Q: What does optB88-vdW//r2SCAN+rVV10 give for the reaction O-H* + Hf(NEtMe)4 → O-Hf(NEtMe)3* + HNEtMe (Hf(NEtMe)4 = tetrakis(ethylmethylamido)hafnium) on amorphous HfO2 with 6.7 OH per 100 Å² of surface (1.19 nm² supercell) (remark: not checked against measurements; crowded by its periodic images; one patch of a glass that a learned potential made)?
A: The reaction energy to the fully separated products, referenced to the separated reactants is -2.33 eV.